According to HSE06 hybrid DFT, the complex formed by a Sr vacancy and interstitial H (V<sub>Sr</sub>–H<sub>i</sub>) in antiferrodistortive strontium titanium trioxide (charge 0, spin 1/2, about C1 symmetry, nucleus: Sr with 12 O at 2.56 to 2.93 Å, 2.93 Å from the atom with the most spin) (remark: this charge is never the stable one; some of the distortion may be the host's own; the isotropic part lacks core polarization) has a ⁸⁷Sr A-tensor principal component with the smallest absolute value of 3.46 MHz, an intermediate-magnitude principal value of the ⁸⁷Sr hyperfine tensor of 3.97 MHz and a ⁸⁷Sr principal hyperfine coupling constant of largest magnitude of 4.10 MHz.